Sr2FeTiO6 (P4/mmm), neutral O vacancy by r2SCAN+U => vacancy-induced change in total magnetic moment 1.92 μ_B
LiFeIr$_{3}$Al (No. 38), $\mathrm{Vac_{Fe}}^{×}$ center by r2SCAN => vacancy-induced change in total magnetic moment 4.36 μ_B